Q: What does r2SCAN+rVV10 give for the reaction Ta-O + HCl → Ta-Cl + H-O of one molecule with one Ta-O bond in a-Ta$_{2}$O$_{5}$ (one 1.93 Å bond taken as typical, in a 135° Ta–O–Ta linkage with 5 O on the attacked Ta and 2 Ta on the leaving-group O, once the product has formed) (remark: a learned potential made the glass; other bonds change too; the molecule falls apart with no barrier; the attacked bond doesn't fully break)?
A: The atoms-in-molecules (AIM) charge on the Ta undergoing attack is 2.90 e, the QTAIM charge of the leaving O atom is -1.30 e, the AIM charge on the chlorine atom from the reactant molecule is -0.66 e and the net Bader charge on the transferring H is 0.67 e.